{"compound": "OH-terminated m-HfO2(001) (7.6 bridging OH nm⁻²)", "system": "surface O atom (bonded to H and 2 Hf; level with the surface's top heavy atom; one of 4 alike)", "method": "r2SCAN on r2SCAN+rVV10 geometries", "Bader charge of O (ground state) [e]": -1.31, "Bader charge of O (with the core hole, counting its charge) [e]": -0.80}
{"compound": "interstitial Ru atom in organosilicate glass (SiCOH) with CH3:Si = 1:1", "system": "charge state 0, averaged over the lowest-energy site in each cell", "method": "r²SCAN", "remark": "not checked against measurements; the glass is a bond-switching model", "solution energy (against bulk Ru) [eV]": 4.16, "solution energy (against a free Ru atom) [eV]": -2.12}